Calculated properties

monoclinic TiV4Cr in C2/m
functional: PBEsol
heat of formation: 0.0 eV/atom

ZrAgAl in P-6m2
functional: HSE06
remark: doubtful: it includes the strain energy of another functional's geometry
heat of formation: -0.3 eV/atom

monoclinic TiSn2S2Se4 in C2/m
functional: r2SCAN+SOC
remark: doubtful: it includes the strain energy of another functional's geometry
heat of formation: -0.7 eV/atom

orthorhombic Ir2CoNiRh2Al8 in Imm2
functional: HSE06
heat of formation: -0.9 eV/atom

orthorhombic BaCaCdPAs in Cmc21
functional: LDA
remark: doubtful: it includes the strain energy of another functional's geometry
heat of formation: -1.0 eV/atom

CaMg5Ga2 in Immm
functional: HSE06
remark: doubtful: it includes the strain energy of another functional's geometry
heat of formation: -0.2 eV/atom

tetragonal Sc2HfIn in P4/mmm
functional: mBEEF
remark: doubtful: it includes the strain energy of another functional's geometry
heat of formation: -0.3 eV/atom

trigonal Lu2SnCl2 in P-3m1
functional: GAM
remark: doubtful: it includes the strain energy of another functional's geometry
heat of formation: -1.0 eV/atom

trigonal BaSr5N3H3 in P31m
functional: PET-OMAD-S (machine-learned potential)
heat of formation: -0.6 eV/atom

tetragonal Ca2Co4Ge3P in P4mm
functional: MACE-MPA-0 (machine-learned potential)
heat of formation: -0.6 eV/atom

rhombohedral TiNb3CN3 in R3m
functional: r2SCAN
heat of formation: -1.2 eV/atom

monoclinic Sc6As4TeS in C2/m
functional: HSE06
heat of formation: -1.7 eV/atom

cubic Mn8FeNi3As4 in P-43m
functional: PBEsol
heat of formation: -0.1 eV/atom

BaY2S3 in P-3m1
functional: optPBE-vdW
remark: doubtful: it includes the strain energy of another functional's geometry
heat of formation: -2.2 eV/atom

tetragonal LaCdInGaAl4 in P4mm
functional: PET-OMAD-S (machine-learned potential)
heat of formation: -0.1 eV/atom

Sc5SeS5 in P-1
functional: PBEsol
remark: doubtful: it relaxed to a cell whose proportions differ from the given one's by over 8%
heat of formation: -2.0 eV/atom

trigonal Al2B6N5P3 in P3m1
functional: HSE06
heat of formation: -0.5 eV/atom

monoclinic Co3RuNi4Si4 in Pm
functional: PBEsol
heat of formation: -0.6 eV/atom

Zr2Ta2Rh in I4/mmm
functional: r2SCAN-L
remark: doubtful: it includes the strain energy of another functional's geometry
heat of formation: -0.3 eV/atom

orthorhombic Ba2NiPtGe6 in Amm2
functional: OFR2
remark: doubtful: it includes the strain energy of another functional's geometry
heat of formation: -0.6 eV/atom

monoclinic Zr2WCrMo2 in C2/m
functional: PET-OMat-S (machine-learned potential)
heat of formation: -0.1 eV/atom

tetragonal MgPtIn in I4mm
functional: MACE-MPA-0 (machine-learned potential)
heat of formation: -0.5 eV/atom

SrIr2SnSb in P4/nmm
functional: vdW-DF-cx
remark: doubtful: it includes the strain energy of another functional's geometry
heat of formation: -0.4 eV/atom

monoclinic In6Ga2Bi in C2/m
functional: HSE06
remark: doubtful: it includes the strain energy of another functional's geometry
heat of formation: 0.1 eV/atom